Ni2Si (Pnma), free-standing [010] NW (diameter 0.81 nm), wire stoichiometry Ni12Si6, 18 atoms in the 1D unit cell by RPBE on rescaled r2SCAN geometries (remark: not checked against measurements; partly reconstructed from the ideal cut) -> formation energy per atom relative to the parent bulk crystal at 0 K 0.622 eV per atom, excess energy normalized by the nominal surface area at 0 K 1.83 J m-2
Cu2Al3 (P-3m1), freestanding 1.14 nm (10-10) film, 10-layer slab, Al-terminated on both sides by RPBE on rescaled r2SCAN geometries (remark: not checked against measurements) -> energy per atom relative to the bulk crystal at 0 K (excess atoms referenced to Al metal) 0.188 eV per atom, excess energy normalised by nominal surface area (T = 0 K, extra atoms referred to aluminum metal) 1.13 J m-2
Al3Ir (P63/mmc), free-standing 0.82 nm diameter [0001] nanowire, 27 atoms per repeat, as Al20Ir7 by RPBE on rescaled r2SCAN geometries (remark: not checked against measurements; partly reconstructed from the ideal cut) -> energy per atom relative to the bulk crystal at 0 K (excess atoms referenced to Ir metal) 0.623 eV per atom, excess energy normalised by nominal surface area (T = 0 K, extra atoms referred to iridium metal) 1.32 J m-2
Ru2Si (Pnma), freestanding 0.8 nm (010) film, number of atomic layers N = 4 by RPBE on rescaled r2SCAN geometries (remark: not checked against measurements) -> formation energy per atom relative to the parent bulk crystal at 0 K 0.417 eV per atom, excess energy normalized by the nominal surface area at 0 K 2.02 J m-2
Co (P6_3/mmc), freestanding 1.84 nm (11-20) film, number of atomic layers N = 15 by RPBE on rescaled PBEsol geometries (remark: not checked against measurements) -> formation energy per atom relative to the parent bulk crystal at 0 K 0.160 eV per atom, excess energy normalized by the nominal surface area at 0 K 2.18 J m-2